Simulation summary

Task: estimate the DFT-PBEsol result for Au2 Ni1 Si1 (I-4m2, tetragonal) (remark: without LO-TO splitting).
Answer: highest optical phonon frequency at Γ 187 1/cm

Q: What does DFT-PBEsol give for Ca1 Ge1 Zn1 (P4/nmm, tetragonal) (remark: without LO-TO splitting)?
A: The highest optical phonon frequency at Γ is 209 1/cm.